We ran DFT (r2SCAN) on NbCo (space group Pm-3m) (transition: Curie) and found that its energy cost of spin disorder is 70 meV per spin, its ratio of spin-disordered to spin-ordered local moment magnitude is 101 % and its pressure change ΔP induced by magnetic disorder is 0.6 GPa.
We ran DFT (r2SCAN) on Ni2MnS3 (space group P63/mmc) (transition: Néel) and found that its energy cost of spin disorder is 115 meV per spin, its ratio of spin-disordered to spin-ordered local moment magnitude is 103 % and its pressure change ΔP induced by magnetic disorder is 1.4 GPa.